Computed values

With optB86b-vdW, we obtain for a CdI<sub>2</sub>-type ZnBr<sub>2</sub> layer stacked antiparallel on ZrSe<sub>2</sub> in the AbC BaC configuration (sites lettered from the bottom, anions in capitals, strained to a common lattice) (remark: not checked against measurements) an electrostatic potential of the top vacuum region relative to the bottom one of 61.3 mV, an interlayer shear mode frequency in the rigid-layer approximation of 12.1 cm^-1 and a layer-breathing phonon frequency with the layers treated as rigid of 29.7 cm^-1. Calculations on substitutional beryllium on the aluminum site next to substitutional oxygen on the arsenic site in cubic AlAs (charge 0, C3v symmetry, local vibrational mode: the 4th highest of 7, mostly of atoms other than the defect's O and Be, 2-fold degenerate, in a phonon gap) with DFT-r2SCAN yield a kinetic energy distribution (KED) fraction for the most strongly contributing of 3 Al atoms located 1.93 Å from the defect O of 0.15, a fractional contribution to the mode's kinetic energy from the 2nd largest contributor of 3 aluminum atoms 1.93 Å from the defect's oxygen of 0.15, a KE(Al)/KE(mode) for Al at 1.93 Å from defect O (3rd highest ratio of 3 such atoms) of 0.13, a modal KE fraction (nearby Al, higher value of 2) of 0.05 and a fraction of the mode's kinetic energy on a nearby Al atom (smaller contribution of 2 such atoms) of 0.04. Calculations on a Hf atom (bonded to 4 N, and to 2 O of the surface) of intact adsorbed Hf(NEtMe)4 on surface-hydroxylated m-ZrO<sub>2</sub>(-111) (4.5 OH_br/nm²) (coverage 0.75 per nm²) with HSE06 ΔSCF on r2SCAN+rVV10 geometries (remark: not checked against measurements; at best metastable, as a reacted form is lower; a bond of the surface opens; less sure for a transition metal in a compound) yield a Hf 4f7/2 binding energy minus that of Hf coordinated to 4 N in gas-phase TEMAHf of 0.14 eV. With PBEsol ΔSCF on r2SCAN+rVV10 geometries, we obtain for a C atom (bonded to 3 H and C; one of 3 alike) of intact adsorbed (3-aminopropyl)triethoxysilane on Ru(0001), with a quarter layer of O in hcp hollows (2×2) (coverage 0.57 per nm²) (remark: its lab check passed, but had no case like this; the hole is probably overscreened in this small cell; a charge-transfer final state, so the main line may lie higher) a C 1s core-level binding energy (CLBE, Fermi-level reference, aligned to one measured peak) of 285.96 eV. With r2SCAN+rVV10, we obtain for wurtzite GaN with In on 8.33% of the cation sites ((0001) film at +3% biaxial strain, one quasi-random Ga44In4N48 cell, lowest unconstrained path found for polarization reversal in 48 formula units) (remark: not checked against measurements) a polarisation switching barrier of 102.6 meV per formula unit. Calculations on Ga on Hf's site next to Si on Hf's site in HfZrO4 [Pc] (polar orthorhombic phase, Hf and Zr in alternate (001) planes, charge -1, C1 symmetry, local vibrational mode: the 2nd highest of 3, mainly a stretch of O-Si) with RPBE at r2SCAN's lattice (remark: its lab check passed, but had no case like this) yield a harmonic wavenumber ν̃ of 853 cm^-1. With PBEsol on HSE06 geometries, we obtain for substitutional lithium on the zinc site next to substitutional lithium on the zinc site in InGaZnO<sub>4</sub> [#10] (Ga and Zn ordered in rows, charge -1, spin 1/2, about Cs symmetry, nucleus: In with 6 O at 2.14 to 2.26 Å, 3.06 Å from the atom with the most spin) an e²Qq/h of ¹¹⁵In of 213 MHz and a net unpaired spin inside the atomic Voronoi polyhedron of -0.002 electrons. With RPBE, we obtain for O at a vacancy of Pt near Pt on Al's site in Pt<sub>2</sub>Al<sub>3</sub> [#164] (replacing one 2d Al atom) (remark: not checked against measurements) a formation energy relative to that of interstitial O next to a vacancy of Al, vacancy on the 2d Al site of -0.63 eV.